First-principles data

Q: What does r2SCAN+U give for LiMnVF6 [P42nm]?
A: The magnetic moment per atom is 0.00 μ_B/atom.

Q: What does r2SCAN+rVV10 give for anti-PbCl2-type rubidium telluride?
A: The magnetic moment per atom is 0.00 μ_B/atom.

Task: estimate the DFT (r2SCAN) result for MnCoAl2 [I4/mmm] (remark: the magnetic order is undecided).
Answer: magnetic moment per atom 0.00 μ_B/atom

Q: What does DFT (r2SCAN) give for UNiSi3 [Cmmm]?
A: The magnetic moment per atom is 0.00 μ_B/atom.

Task: estimate the B3LYP result for SiTeS [I212121].
Answer: magnetic moment per atom 0.00 μ_B/atom

Q: What does HSE06+D3 give for SrMg2Br6 [P-31m]?
A: The magnetic moment per atom is 0.00 μ_B/atom.

Task: estimate the r2SCAN+rVV10 result for BaTeF6 [R-3m].
Answer: magnetic moment per atom 0.00 μ_B/atom

Q: What does r2SCAN+rVV10 give for Ba5PHF8 [P4mm]?
A: The magnetic moment per atom is 0.00 μ_B/atom.

Task: estimate the DFT (r2SCAN) result for Li2BaEuSb2 [P-3m1].
Answer: magnetic moment per atom 1.17 μ_B/atom

Q: What does r2SCAN+U give for BiCdO2Cl [P21/m]?
A: The magnetic moment per atom is 0.00 μ_B/atom.

Q: What does r2SCAN+U give for CrTiO4 [I41/a]?
A: The magnetic moment per atom is 0.33 μ_B/atom.

Q: What does DFT (r2SCAN) give for LiMgBeH5 [P-1]?
A: The magnetic moment per atom is 0.00 μ_B/atom.